DFT results

Within r2SCAN+rVV10, GST124 [R3m] (+2.4% uniaxial strain along [11-20]) is found to have an energy relative to the unstrained cell of 3.228 meV/atom and a uniaxial stress, positive in tension of 1.364 GPa.

Within HSE06+D3(BJ), Hf₂NbSnS₈ [P2/m] (+2% uniaxial strain along [001]) is found to have a theoretical band gap of 0.0 eV.